DFT results

With PBEsol on HSE06 geometries, we obtain for Ga on N's site in wurtzite GaN (space group P63mc) (charge +2, spin 1, about C3v symmetry) a N↑ − N↓ summed over all Ga atoms of 1.27 electrons and a N↑ − N↓ summed over all N atoms of 0.73 electrons.
With PBEsol on HSE06 geometries, we obtain for the lithium–vacancy complex (LiZn–VO) in InGaZnO4 (space group #10) (row-ordered Ga/Zn, charge state 0, S = 1/2, O site coordinated by 3 In and 1 Zn at an average of 2.12 Å, approximately Cs symmetry) (remark: this charge is never the stable one) a N↑ − N↓ summed over all Ga atoms of 0.04 electrons, a N↑ − N↓ summed over all In atoms of 0.38 electrons, a N↑ − N↓ summed over all Li atoms of 0.03 electrons, a N↑ − N↓ summed over all O atoms of 0.52 electrons and a N↑ − N↓ summed over all Zn atoms of 0.03 electrons.